{"compound": "amorphous SiO2 with 4.1 OH per nm²", "system": "reaction O-H* + Ru(EtCp)2 → O-Ru(EtCp)* + EtCpH (Ru(EtCp)2 = bis(ethylcyclopentadienyl)ruthenium) at a full inhibitor layer of HCOOH (bound by HCOOH + OH* → CHO2* + H2O; 4.1 per nm²), less one molecule per cell,, 1.45 nm² cell", "method": "HSE06-D3(BJ)//r2SCAN+rVV10", "remark": "not checked against measurements; from a constrained structure, not a true saddle; one patch of a glass that a learned potential made; the slab has a lower form", "transition-state energy referenced to the reactants at infinite separation [eV]": 2.29, "activation energy from the adsorbed state [eV]": 3.20}
{"compound": "gas-phase reaction [Nb(NH2)5]2 → 2 Nb(NH2)5", "method": "a collision-limit estimate on r2SCAN-D4//PBE0-D3(BJ)", "remark": "not checked against measurements", "common logarithm of an upper bound on the high-pressure-limit rate constant in s⁻¹ at 200 °C": 9.1, "common logarithm of an upper bound on the high-pressure-limit rate constant in s⁻¹ at 300 °C": 11.3, "common logarithm of an upper bound on the high-pressure-limit rate constant in s⁻¹ at 400 °C": 12.8}
{"compound": "3C-SiC (space group F-43m) doped with 1.8×10²¹ cm⁻³ Bi occupying 3.7% of the C sites", "system": "periodic array of neutral dopants, at the undoped r2SCAN lattice, no spin-orbit coupling", "method": "r2SCAN", "remark": "not checked against measurements", "band velocity renormalization v/v_undoped at the Fermi surface (corrected for Brillouin-zone folding)": 1.02, "spectral weight of the unfolded band at the Fermi surface [%]": 73, "contribution of bismuth orbitals to the band on the Fermi surface (FS) [%]": 5.2, "band weight on replaced host atom (undoped, at FS) [%]": 1.1}
{"compound": "Ru(0001) (clean surface)", "system": "reaction MoO2Cl2 → MoOCl2* + O* at a full inhibitor layer of ethanol (bound by EtOH → C2H5O* + ½ H2; 5.7 per nm²), less one molecule per cell,, 1.57 nm² cell, gas at 10 Pa", "method": "transition-state theory on rev-vdW-DF2//r2SCAN+rVV10", "remark": "not checked against measurements; from a constrained structure, not a true saddle; its electronic state is in doubt; the adsorbed precursor is ionized, so this holds only at about one per cell; the inhibitors move aside, over an unknown barrier; the rate leaves out the wait in a deeper state, so may be far too fast; the top may be a constrained point on the way into the layer; with estimated vibrations", "common logarithm of the net per-site reaction rate in s⁻¹ at 250 °C, competition from other reactions ignored": 3.5, "common logarithm of the net per-site reaction rate in s⁻¹ at 400 °C, competition from other reactions ignored": 2.6, "common logarithm of the net per-site reaction rate in s⁻¹ at 550 °C, competition from other reactions ignored": 0.3}
{"compound": "zinc selenide", "space_group": "F4̄3m", "system": "coherent twin interface on the (111) plane, a rotation twin", "method": "LDA on r2SCAN geometries", "electron potential-energy step across the fault, towards the cation face [eV]": 0.000}
{"compound": "Pca2_1 ZrO₂ (001) slab in vacuum (6 cation layers)", "system": "polar axis c, with 2 NH3 taken up on each face per 27 Å² cell, faces named by its polarization as cut", "method": "one-shot HSE06 on r2SCAN+rVV10 orbitals and geometries", "remark": "not checked against measurements", "polymorph energy of the bulk from which the slab was cut, measured from the monoclinic (P21/c) bulk [meV per cation]": 62.4}
{"compound": "ZnEt2 adsorbed on chlorinated monoclinic HfO2(-111), with 2.3 terminal Cl and 6.9 bridging Cl per nm²", "system": "coverage 0.76 per nm², intact", "method": "r2SCAN+rVV10", "deformation energy of the surface [eV]": 0.01, "E(adsorbate in adsorbed geometry) − E(relaxed free adsorbate) [eV]": 0.02, "adsorbate-surface interaction energy relative to the deformed fragments [eV]": -0.58, "Ec^nl contribution to E_ads [eV]": -0.36}
{"compound": "Al–O bond cleavage by F⁻ in the aluminum silicate cluster model Al(OH)₂(H₂O)-OSi(OH)₃ in aqueous solution", "system": "3 further explicit waters, etchant at 1 mol/L, a path on which the metal first binds the new group", "method": "ωB97M-V/SMD//B3LYP-D4", "remark": "this method missed its lab check; in ωB97M-V/SMD it lies below a neighboring minimum, so is no barrier from that side; includes the metal's uptake of water; the metal may hold too few waters; forms with a further bridge, which can be much lower, were left out", "Gibbs free energy of TS3 (Al-O bond cleavage) relative to the separated reactants at 25 °C [kJ/mol]": -11.7}
{"compound": "Al₂O₃(0001) (α phase, clean surface)", "system": "surface O atom (bonded to 3 Al, and to Hf of the adsorbate; level with the adsorbate-free surface's top heavy atom; one of 3 alike) beside reacted HfI4 (split into HfI3 (on Al and O) and I (on Al)), coverage 0.73 per nm²", "method": "PBEsol ΔSCF on r2SCAN+rVV10 geometries", "remark": "its lab check passed, but had no case like this; other products may be lower", "O 1s XPS peak position on a binding-energy scale zeroed at the adsorbate-free surface's vacuum level and calibrated with one measured line [eV]": 536.79, "O 1s binding energy shift relative to the substrate peak [eV]": 1.33}
{"compound": "Cl substitutional at the Te site of freestanding single-layer GaTe", "method": "r2SCAN+rVV10", "ground-state charge for electron chemical potential at midgap [e]": 1}
{"compound": "non-crystalline InGaZnO₄", "system": "O atom (neighbours In at 2.04 Å (which has 4 O), In at 2.06 Å (5 O), In at 2.24 Å (6 O); 3.23 Å from the defect) at an O vacancy (charge +1; the missing O was bonded to 3 In and 1 Zn; nearest metals Zn at 1.8 Å, In at 2.0 Å, In at 2.3 Å, In at 2.5 Å and Ga at 3.6 Å)", "method": "HSE06 on r2SCAN geometries", "remark": "not checked against measurements; a learned potential made the glass; this form is never the stable one in HSE06", "¹⁷O isotropic hyperfine coupling constant [MHz]": -36.0, "principal ¹⁷O hyperfine coupling constant of smallest magnitude [MHz]": -24.6, "¹⁷O hyperfine tensor eigenvalue of second-largest magnitude [MHz]": -24.9, "oxygen-17 principal hyperfine parameter A of largest magnitude [MHz]": -58.6}
{"compound": "amorphous 2:1:3 indium-gallium-zinc oxide", "system": "Zn atom (bonded to 5 O at 1.91 to 2.45 Å), defect-free, quenched sample 2", "method": "r2SCAN with semicore states", "remark": "such values missed their lab check; a learned potential made the glass", "C_Q (e²qQ/h) of ⁶⁷Zn [MHz]": -24.0}
{"compound": "tantalum trialuminide", "space_group": "I4/mmm", "system": "(101) slab, outer planes as cut: Al/Al/Ta/Al at depths of 0.0/0.9/1.8/2.6 Å, axes: 3.8 × 3.8 × 8.6 Å", "method": "optB88-vdW//rev-vdW-DF2", "remark": "not checked against measurements", "E_vac − EF [eV]": 4.00, "experiment": "Al3Ta (phase not stated): work function = 3 eV (1500 K, approximate)"}
{"compound": "the first intermediate in the aqueous cleavage of the Si-O bond of SiF3-OSi(OH)2F (a cluster model of SiO2) by OH⁻", "system": "3 further explicit waters, etchant at 1 mol/L, associative path; at this point: adduct", "method": "ωB97M-V/SMD//B3LYP-D4", "Wiberg bond index of the Si–O bond to the leaving group": 0.72, "IAO partial charge of the central Si [e]": 2.04, "leaving-oxygen IAO charge [e]": -1.03}
{"compound": "SiO₂ film on (112̄0)-oriented 4H-SiC", "system": "Si atom (bonded to 2 O at 1.61 to 1.63 Å and 2 C at 1.89 to 1.92 Å; bonded to the added C; 0.8 Å into the amorphous SiO2 from the interface) at interstitial C (charge 0; 0.8 Å into the amorphous SiO2 from the interface) in a stack", "method": "r2SCAN ΔSCF on HSE06 geometries", "remark": "atoms' shifts narrowly missed their lab check; one small model of the interface; atoms move off their sites; the frozen core made Si's shifts 12% too large in test molecules; includes this model's interface dipole", "Si 2p binding energy minus its average over interior sites of the 4H-SiC without the defect [eV]": 1.02}
{"compound": "Ti-substituted Al₀.₆₇Sc₀.₃₃N in the zinc blende structure, 18.8% of cation sites, charge-balanced by empty cation sites (6.25% of cation sites)", "system": "stress-free, one quasi-random Al20Sc16Ti9N48 cell", "method": "r2SCAN+rVV10", "effective coordination number (ECN) of N": 3.5, "mean bond length around N [Å]": 1.949}
{"compound": "Si–O bond-breaking reaction of the SiO₂ model cluster SiF₃-OSiH₃ with HF and AcOH in water", "system": "3 further explicit waters, etchant at 1 mol/L, its parts already together, associative path", "method": "PBE0-D3(BJ)/SMD//B3LYP-D4", "remark": "this method missed its lab check", "reactant-complex free energy at 25 °C, referenced to the free reactants [kJ/mol]": 27.2, "first transition-state free energy with respect to infinitely separated reactants (silicon–fluorine bond formation and hydrogen transfer, 25 °C) [kJ/mol]": 30.9, "ΔG(INT1, adduct) at 25 °C relative to separated reactants [kJ/mol]": 1.8, "G_rel of TS2 (Si–O forming, 2 × H transfer, 25 °C, zero at isolated reactants) [kJ/mol]": 20.6, "Gibbs energy ΔG of the 2nd intermediate (addition complex) relative to the infinitely separated reactants at 25 °C [kJ/mol]": 2.2, "Gibbs free energy of TS3 (Si-O bond cleavage) relative to the separated reactants at 25 °C [kJ/mol]": 24.5}
{"compound": "reaction Mo((CH3)3CN)2(N(CH3)2)2(g) + 2 SiH3N(CH3)2(g) → MoSi2(s) + 2 CH3C(CH2)CH3(g) + 4 CH3NCH2(g) + 6 H2(g) + N2(g)", "method": "RPBE//rev-vdW-DF2", "remark": "this method missed its lab check, putting depositions too far uphill", "electronic contribution to the reaction energy [eV]": 3.59, "reaction Gibbs energy at 200 °C with all gaseous species at partial pressures of 1 bar [eV]": -4.09, "reaction Gibbs energy at 300 °C with all gaseous species at partial pressures of 1 bar [eV]": -5.44, "reaction Gibbs energy at 400 °C with all gaseous species at partial pressures of 1 bar [eV]": -6.80}
{"compound": "gaseous B(OMe)3", "system": "name: trimethoxyborane", "method": "binary-encounter-Bethe (BEB) theory on Hartree-Fock orbitals with an ωB97M-V threshold", "remark": "not checked against measurements", "k_ion (Maxwellian electrons, kBT = 2 eV) [m³/s]": 1.7e-16, "k_ion (Maxwellian electrons, kBT = 3 eV) [m³/s]": 1.7e-15, "k_ion (Maxwellian electrons, kBT = 5 eV) [m³/s]": 1.3e-14, "k_ion (Maxwellian electrons, kBT = 10 eV) [m³/s]": 8e-14}
{"compound": "the gas-phase dissociation MoCl5(OH)⁺ (rearranged) → MoCl5⁺ + OH", "method": "ωB97M-V//ωB97X-D3(BJ)", "remark": "not checked against measurements", "energy of dissociation at 0 K [eV]": 2.43}
{"compound": "gallium arsenide", "space_group": "F4̄3m", "system": "in tension along [211], other stresses relaxed", "method": "RPBE", "remark": "not checked against measurements", "engineering tensile strain at peak stress [%]": 16.3}
{"compound": "amorphous 2:1:1 indium-gallium-zinc oxide", "system": "O atom (bonded to 4 In at 2.14 to 2.42 Å), defect-free, quenched sample 6", "method": "r2SCAN", "remark": "such values missed their lab check; a learned potential made the glass", "¹⁷O NMR quadrupolar coupling parameter C_Q [MHz]": -3.11, "electric-field-gradient (EFG) asymmetry η": 0.85}
{"compound": "amorphous 10:1:1 indium-gallium-zinc oxide", "system": "O atom (bonded to 3 In; 3.03 Å from the defect) at an O vacancy (charge 0; the missing O was bonded to 3 In; nearest metals In at 1.9 Å, In at 2.0 Å, In at 2.3 Å, In at 3.5 Å and In at 3.8 Å)", "method": "LAK on r2SCAN geometries", "remark": "such values missed their lab check; a learned potential made the glass; it may ionize in a larger cell", "¹⁷O NMR quadrupolar coupling parameter C_Q [MHz]": 5.80}
{"compound": "iridium monosilicide", "space_group": "Pnma", "system": "jump of one matrix iridium atom into an adjacent vacant iridium site, 2.83 Å jump with fractional vector -0.5, 0, 0.09", "method": "r2SCAN + a wind-force scattering model", "remark": "this method missed its lab check; the crystal distorts easily, so it may depend on the cell; may depend on the cell's size; another atom leaves its site on the way; its sign is often wrong in transition metals", "wind effective charge–resistivity product K for current along the hop direction (negative if the atom is pushed with the electrons) [μΩ-cm]": -316}